{"compound": "Heusler NbCo2Al", "space_group": "Fm-3m", "system": "neutral Al-on-Nb antisite, 32-atom cell", "method": "rVV10", "N(E) within ~0.4 eV of EF [states/eV per atom]": 0.461, "electron spin polarization in an energy window around EF [%]": 40.39, "total spin magnetic moment of the cell [μB]": 14.15, "maximum site-projected spin moment [μB]": 0.982}